Calculated properties

crystal  space group  system  method  remark  result
Hf2ZrTaO8  Pmm2  -  PBE  -  energy of formation -3.18 eV/atom
Si2GeN4  P1  -  r2SCAN  without LO-TO splitting  top optical phonon 1023 cm-1
Rb2KInF6  Fm-3m  -  mBJ  -  theoretical band gap 8.74 eV
CaMgNH  C2  -  LAK  -  mean electron mass 1.29 m_e
KW2O4  Fd-3m  at 3 gigapascals  PBEsol  -  volume 13.6 Å³/atom
w-BN  P63mc  +1.5% biaxial strain in the (0001) plane  mBJ  -  mean electron mass 0.45 m_e
CoCuRh4O8  F-43m  -2.25% uniaxial strain along [001]  PBEsol  -  volume 10.7 Å³/atom
HgZnS2  P3m1  -1% biaxial strain in the (10-10) plane  PBEsol  without LO-TO splitting  top optical phonon 331 cm-1